First-principles data

We ran r2SCAN on BaAl2ZrO6 [No. 123] and found that its electron effective mass is 0.65 electron masses.
When Ba3SnI8 [No. 156] is calculated with r2SCAN, the electron effective mass is 0.52 electron masses.